Simulation summary

## Fe3Mo (Pm-3n, No. 223)
PET-OMat-S (machine-learned potential) results
formation energy from the elements: 0.1 eV per atom

## HfTiNbPb (P4mm)
r2SCAN meta-GGA results
elastic Debye temperature θD: 270.0 K

## Sc4ZrAg (P4/mmm, No. 123)
rev-vdW-DF2 results
remark: doubtful: it includes the strain energy of another functional's geometry
formation energy from the elements: -0.1 eV per atom

## Mg2Sc2Ti (I4/mmm)
r2SCAN meta-GGA results
unit-cell parameter a: 3.199 Å
length of lattice vector c: 21.57 Å
density: 2.805 g/cm^3
mean nearest-neighbour (NN) spacing: 3.056 Å
shortest bond length from Ti to its first coordination sphere: 3.026 Å
d_max from Ti to its first coordination shell: 3.199 Å

## LuSbO4 (I41/a)
HSE06 hybrid DFT results
volume per atom: 12 A^3/atom

## Pb2HgS3 (Immm)
LAK results
remark: doubtful: it includes the strain energy of another functional's geometry
formation energy from the elements: -0.4 eV per atom

## Sn2Ge13Si (P3m1)
PET-OMat-S (machine-learned potential) results
lowest ω_opt(Γ) (< 0 if imaginary): 26.34 1/cm

## Cu2CdGeTe4 (I-42m), +2% uniaxial strain along [001], other dimensions held
GGA-PBEsol results
elastic strain energy: 2.254 meV per atom
σ (uniaxial, tension positive): 1.368 GPa

## WTiS2Se2 (P-6m2), +2.4% biaxial strain in the (0001) plane
LDA (VWN) results
remark: doubtful: the average over energy may be far from the value at the Fermi level itself, and can even change the other way
electronic density of states near the Fermi level (within about 0.2 eV): 0.489 states/eV per atom

## Mo3WSe8 (Pm)
HSE06+D3 results
density: 7.563 g/cm^3
mean nearest-neighbour (NN) spacing: 2.507 Å

## HfS2O6 (P-3m1, No. 164)
HSE06+BSE results
Eb^exc of the direct-exciton ground state: 1.142 eV
E_opt (first bright exciton): 4.759 eV
E_onset (α = 10 μm⁻¹): 4.661 eV
R at 589 nm: 9.722 %
index of refraction n for 589 nm light: 1.906

## Ru2Ge3 (R-3c, No. 167), (10-10) biaxial strain, ε = -0.5%
GGA-PBEsol results
remark: doubtful: the gap is so narrow that the bands may be crossed or inverted
calculated band-gap energy: 0.1 eV
expt.: unstrained Ru2Ge3 (high-temperature, P-4c2): band gap = 0.34 eV (thermal gap)

## MgCu2GeSe4 (I-4, No. 82)
HSE06 hybrid DFT results
unit-cell parameter a: 5.671 Å
length of lattice vector c: 11.37 Å
density: 4.904 g/cm^3
mean nearest-neighbour (NN) spacing: 2.422 Å

## LaOBr (P4/nmm)
TASK results
directional harmonic mean hole mass ⟨1/mh*⟩⁻¹: 0.845 m_e

## PtCuPTe2 (Cmc21, No. 36), (100) biaxial strain, ε = +1%
PET-OMat-S (machine-learned potential) results
elastic strain energy: 1.583 meV per atom
mean in-plane stress σ∥ (positive = tensile): 1.175 GPa

## infinite-layer SrCuO2 (P4/mmm, No. 123), -0.75% uniaxial strain parallel to [001]
CHGNet 0.3.0 (machine-learned potential) results
volume per atom: 13 A^3/atom

## Sr2AlNbO6 (Fm-3m), -1.5% biaxial strain in the (001) plane
HSE06 hybrid DFT results
calculated band-gap energy: 4.6 eV

## Mn2AlPt (P4/mmm, No. 123)
LAK results
remark: not the ground state
net spin moment: 1.9 μ_B/atom

## Cu3InSn3Bi (Pmm2, No. 25), P = 1.5 GPa
r2SCAN meta-GGA results
unit-cell parameter a: 4.398 Å
cell length b: 8.187 Å
length of lattice vector c: 4.943 Å
density: 8.123 g/cm^3
mean nearest-neighbour (NN) spacing: 2.664 Å
shortest bond length from Cu to its first coordination sphere: 2.513 Å

## Ca2LiZn3Al4 (P-4m2, No. 115)
MACE-MPA-0 (machine-learned potential) results
volume per atom: 20 A^3/atom

## Pb2ZnSnTe4 (P2/m, No. 10), using the Pb2CdSnTe4 cell parameters
GGA-PBEsol results
electronic density of states near the Fermi level (within about 0.2 eV): 0.169 states/eV per atom

## fluorite calcium fluoride, (110) biaxial strain, ε = +3%
GGA-PBEsol results
directional harmonic mean hole mass ⟨1/mh*⟩⁻¹: 1.938 m_e
elastic strain energy: 10.21 meV per atom
mean in-plane stress σ∥ (positive = tensile): 3.937 GPa

## Rb4HfO4 (I-42m)
evGW@r2SCAN results
calculated minimum direct band gap: 4.848 eV

## lanthanum vanadite (Imma, No. 74)
HSE06 hybrid DFT results
net spin moment: 0.0 μ_B/atom

## C4H6Cl10Ge4 (P-1, No. 2), using the C4H6Cl10Si4 cell parameters
HSE06+D3 results
calculated band-gap energy: 5.3 eV

## Hf5S3Se6Te (P3m1, No. 156)
HSE06 hybrid DFT results
calculated band-gap energy: 0.0 eV

## HfZrGeSe6 (P3m1)
GGA-PBEsol results
volume per atom: 21 A^3/atom

## WAu (Pm-3m)
GGA-PBEsol results
remark: without LO-TO splitting
ω_max(Γ): 99 1/cm

## La3FeAl2O9 (Cmmm)
AM05+U results
net spin moment: 0.3 μ_B/atom

## manganese sesquioxide (R-3, No. 148), (0001) biaxial strain, ε = -2%
r2SCAN meta-GGA results
lowest ω_opt(Γ) (< 0 if imaginary): -63.36 1/cm

## Y2Mn2Ga2B (C2/m, No. 12), (100) biaxial strain, ε = +1%
HISS results
remark: doubtful: it relaxed to a cell whose proportions differ from the given one's by over 8%
electronic density of states near the Fermi level (within about 0.2 eV): 0.253 states/eV per atom
elastic strain energy: 1.892 meV per atom
mean in-plane stress σ∥ (positive = tensile): 1.826 GPa

## CsK2MnS4 (I-42m, No. 121)
r2SCAN meta-GGA results
formation energy from the elements: -1.1 eV per atom